Computed values

SrCdO2 [R-3m] by r2SCAN meta-GGA -> density 4.80 g/cm³, energy above competing phases 174 meV/atom, cohesive energy 4.09 eV/atom
Ba2HfTaO6 [Fm-3m] by r2SCAN meta-GGA -> volume 14 Å³/atom